GaInZnO₄ [R3m], As(Ga) defect, ordered model, neutral; DFT-HSE06; distance between As and its 5th closest O neighbour: 2.28 angstrom; k_stretch(As–O) for the 5th nearest O: 0.6 eV/Å²
bare W(110) slab, reaction WCl5 → WCl4* + Cl* at a full inhibitor layer of (dimethylamino)trimethylsilane (bound by SiMe3(NMe2) → SiC5H14N* + ½ H2; 2.0 per nm²), 1.48 nm² cell; r²SCAN+rVV10 (remark: not checked against measurements; other bonds change too; the inhibitors move aside, over an unknown barrier); reaction energy with the products still adsorbed, referenced to the separated reactants: -5.24 eV